Task: estimate the r²SCAN on HSE06 geometries result for the H interstitial (H_i) in alpha-quartz GeO2 (charge 0, spin 1/2, about C1 symmetry, nucleus: Ge with 3 O at 1.78 to 1.82 Å, with the most spin) (remark: this charge is never the stable one; the sign means little, as η is near 1).
Answer: quadrupole coupling eQVzz/h of ⁷³Ge 24.6 MHz